{"formula": "NaAg₂AsO₄(100)", "sg": "I4̄2m", "case": "7.4-Å-thick slab", "xc": "DFT (PBEsol)", "IP [eV]": 5.75}
{"formula": "K2AgAuS2", "sg": "C2/m", "case": "(010) surface, 9.5 Å film", "xc": "HSE06 hybrid DFT", "IP [eV]": 5.03}